{"formula": "bare (100)-oriented silicon surface with asymmetric dimers in a primitive (2×2) pattern", "case": "Cl atom (bonded to Si; Cl-Si 2.08 Å; one of 4 alike) of intact adsorbed Si2Cl6, areal coverage of 0.85 per square nanometer", "xc": "r²SCAN ΔSCF on r²SCAN+rVV10 geometries", "remark": "its lab check passed, but had no case like this; at best metastable, as a reacted form is lower", "core-level Cl 2p3/2 binding energy (from the vacuum level of the adsorbate-free surface, calibrated to one measured line) [eV]": 204.30}
{"formula": "bare (100)-oriented germanium surface with asymmetric dimers in a primitive (2×2) pattern", "case": "Cl atom (bonded to Ge of the surface) of reacted BCl3 (split into BCl2 (on Ge) and Cl (on Ge)), areal coverage of 0.78 per square nanometer", "xc": "r²SCAN ΔSCF on r²SCAN+rVV10 geometries", "remark": "its lab check passed, but had no case like this; other products may be lower", "core-level Cl 2p3/2 binding energy (from the vacuum level of the adsorbate-free surface, calibrated to one measured line) [eV]": 203.08}